Calculated properties

formula, symmetry, method, remark, direction-averaged optical dielectric constant
SrCu2O2, #141, r²SCAN+D4, doubtful: the differences between the cells may be largely numerical noise or rounding, 5.588